DFT results

Q: What does PBEsol give for the Mo adatom on pseudomorphic 2 ML Co/Rh(111) (remark: functionals disagree on its spin; the added element's arrangement is assumed)?
A: The distance to the nearest Co atom (at the easiest hop's saddle) is 2.13 Å, the height above the clean surface's outermost atom (at the easiest hop's saddle) is 0.97 Å, the Bader charge (at the easiest hop's saddle) is 0.40 e and the magnitude of its Hirshfeld spin moment (at the easiest hop's saddle) is 0.85 μB.